{"compound": "tetragonal intermetallic NiRhAu2", "space_group": "P4mm, No. 99", "method": "r²SCAN", "theoretical energy band gap [eV]": 0.00}
{"compound": "monoclinic intermetallic Ba8Mg2Au", "space_group": "C2/m, No. 12", "method": "r²SCAN", "incompressibility [GPa]": 13}
{"compound": "BiSc4Te2Se", "space_group": "P2/m", "method": "r²SCAN", "formation energy per atom [eV atom⁻¹]": -1.29}
{"compound": "tetragonal RbK2CeF8 (rubidium potassium cerium fluoride)", "space_group": "I-4m2, No. 119", "method": "r²SCAN", "shortest Ce–F bond length [angstrom]": 2.27, "shortest K–F bond length [angstrom]": 2.72, "shortest Rb–F bond length [angstrom]": 2.79}
{"compound": "monoclinic Cs3In2PuBr9 (cesium indium plutonium bromide)", "space_group": "C2/m, No. 12", "method": "r2SCAN+U", "net magnetic moment μ [Bohr magnetons per atom]": 0.00}
{"compound": "tetragonal intermetallic Nb6FePd", "space_group": "I4/mmm, No. 139", "method": "r²SCAN", "Nb 4d orbital occupancy per atom": 4.2, "centroid of the occupied Nb 4d PDOS (E_F = 0) [eV]": -2.00, "Fe 3d orbital occupancy per atom": 6.7, "centroid of the occupied Fe 3d PDOS (E_F = 0) [eV]": -2.43, "Pd 4d orbital occupancy per atom": 9.1, "centroid of the occupied Pd 4d PDOS (E_F = 0) [eV]": -4.06}
{"compound": "Mg6Rh5Pd", "space_group": "Cmmm", "method": "r²SCAN", "mean atoms-in-molecules (AIM) basin volume for Mg [Å³]": 5.2, "mean atoms-in-molecules (AIM) basin volume for Rh [Å³]": 24.7, "mean atoms-in-molecules (AIM) basin volume for Pd [Å³]": 23.9}
{"compound": "2H-tungsten diselenide", "method": "r2SCAN+rVV10 shifted to the HSE06 gap", "theoretical excess of the optical onset over the energy gap [eV]": 0.44, "photon energy hν at the 10 per micron onset of direct absorption [eV]": 2.12, "direct-transition absorption coefficient α(589 nm) [per μm]": 9.0, "limiting efficiency of a 0.5-micrometre-thick solar cell based on the direct absorption spectrum [%]": 17.3}
{"compound": "cubic intermetallic TaMnCoGa", "space_group": "F-43m, No. 216", "method": "r²SCAN", "bulk/shear modulus ratio": 1.76, "longitudinal sound velocity [km/s]": 5.89, "transverse sound velocity [km/s]": 3.35, "average elastic wave velocity v_m [km/s]": 3.72, "Debye characteristic temperature [K]": 473, "minimum lattice thermal conductivity [W m-1 K-1]": 1.3}
{"compound": "TlBa2NpF8", "space_group": "I-4m2", "method": "r2SCAN shifted to the HSE06 gap", "real part of the refractive index at 589 nm with the electric field perpendicular to c": 1.63, "refractive index along the c axis at 589 nm": 1.62}
{"compound": "tetragonal La2Pt4Al3Ge (lanthanum platinum aluminum germanide)", "space_group": "P-4m2, No. 115", "method": "r²SCAN", "absorption cross section per particle volume (C_abs/V) for a small sphere immersed in water, 400 to 700 nm [μm²/μm³]": 24, "absorption cross section per particle volume (C_abs/V) for a small sphere immersed in water, 700 to 1350 nm [μm²/μm³]": 5.6}
{"compound": "triclinic ZnTiSb2O6", "space_group": "P1, No. 1", "method": "r²SCAN", "B [GPa]": 51.7}
{"compound": "Nb2Au", "space_group": "Fmmm", "method": "r²SCAN", "hyperbolic bandwidth [eV]": 0.00, "mean imaginary dielectric constant ε₂ due to interband transitions at wavelengths of 800 to 2500 nm": 47}
{"compound": "trigonal Nb4Al2CN", "space_group": "P-3m1, No. 164", "method": "r²SCAN", "interband imaginary permittivity ε″ at 0.5 eV": 39, "interband imaginary permittivity ε″ at 0.75 eV": 28, "interband imaginary permittivity ε″ at 1 eV": 26, "interband imaginary permittivity ε″ at 1.25 eV": 24, "interband imaginary permittivity ε″ at 1.5 eV": 26, "interband imaginary permittivity ε″ at 2 eV": 20}
{"compound": "monoclinic SrPdP6 (strontium palladium phosphide)", "space_group": "C2/m, No. 12", "method": "r²SCAN", "elastic modulus c46 [GPa]": 24.9}
{"compound": "Ac3Al2VO9", "space_group": "P-3m1", "method": "r2SCAN+U", "average electron effective mass [m0]": 9.40}